Calculated properties

Calculations on the reaction O-H* + Mo(MeCp)(CO)2(NO) → O-Mo(CO)2(NO)* + MeCpH (Mo(MeCp)(CO)2(NO) = dicarbonyl(methylcyclopentadienyl)(nitrosyl)molybdenum) at a full inhibitor layer of acetic acid (bound by AcOH + OH* → C2H3O2* + H2O; 3.4 per nm²) on amorphous SiO2 with 4.1 OH per nm² (1.45 nm² cell) with r2SCAN+rVV10 (remark: one patch of a glass that a learned potential made; the slab has a lower form) yield a dTS(H–C), reacting atoms of 1.52 Å, a dTS(Mo–O), reacting atoms of 2.37 Å, a dTS(O–H), reacting atoms of 1.19 Å, a d(Mo–C)_TS, shortest of 5 reacting pairs of 2.47 Å and a reacting Mo-C distance at the transition state, longest of 5 of 3.61 Å.